DFT results

| compound | symmetry | system | functional | remark | ionisation energy [eV] |
|---|---|---|---|---|---|
| SnGeSe2 | - | 2D sheet | PBE+rVV10L | doubtful | 4.81 |
| chalcopyrite lithium selenogallate | - | (110) facet, 8.3-Å-thick slab | DFT (PBEsol) | - | 6.06 |
| tetragonal zirconium oxide | - | (101) facet, 8.8-Å-thick slab | HSE06@PBE | - | 7.98 |
| elemental silicon | C2/m | (100) facet, 10.4 Å slab, dangling bonds saturated with H | DFT-LDA | - | 4.97 |